Simulation summary

Formula & Functional & Remark & Result \\
\hline
interface between Mo and c-BN(110) & r2SCAN with HSE06 band edges & this method failed its lab check & n-SBH 3.03 eV; p-SBH 2.75 eV \\
W(110) on CaZrO3(001) & r2SCAN+rVV10 with HSE06 band edges & - & n-SBH 1.65 eV \\
cubic Cu3Au(110)/orthorhombic CaNb2O4(010) & r2SCAN+rVV10 with HSE06 band edges & this method failed a lab check: a barrier's change between two metals on one substrate & n-SBH 2.06 eV; p-SBH 0.03 eV \\
Tl(0001) on AlF3(01−12) & r2SCAN+rVV10 with HSE06 band edges & - & n-SBH 1.32 eV \\
Ir(111) on BaO-terminated BaTiO3(001) & r2SCAN+rVV10 with HSE06 band edges & - & n-SBH 2.53 eV \\
Zr(0001) on Li2O(111) (antifluorite structure) & r2SCAN+rVV10 with HSE06 band edges & - & n-SBH 4.04 eV \\
amorphous Ho0.9Hf0.1O1.55 on GaN & r2SCAN with hybrid band edges & a learned potential made the glass; this method failed a lab check: barrier for electrons; 4f levels left out & conduction band discontinuity (Ho0.9Hf0.1O1.55 minus GaN) 1.096 eV \\
monolayer WSe2 on Os(10-10) & r2SCAN+rVV10 with HSE06 band edges & this method failed a lab check: a barrier's change between two contacts, against spectra & n-SBH 0.858 eV; p-SBH 0.891 eV \\
tetragonal Y2BiO2(101)/orthorhombic Ag3PSe4(010) & r2SCAN+rVV10 with HSE06 band edges & this method failed a lab check: a barrier's change between two metals on one substrate & n-SBH 0.62 eV; p-SBH 0.70 eV \\
interface between Sb and N-terminated diamond(110) & r2SCAN with HSE06 band edges & this method failed its lab check & n-SBH 1.76 eV; p-SBH 3.54 eV \\
Ti3Au on 3C-SiC(110) & r2SCAN with HSE06 band edges & this method failed its lab check & n-SBH 0.03 eV; p-SBH 2.19 eV \\
rhombohedral Bi(01-12)/tetragonal AgTaF6(102) & r2SCAN+rVV10 with HSE06 band edges & this method failed a lab check: a barrier's change between two metals on one substrate & n-SBH 3.28 eV; p-SBH 1.91 eV \\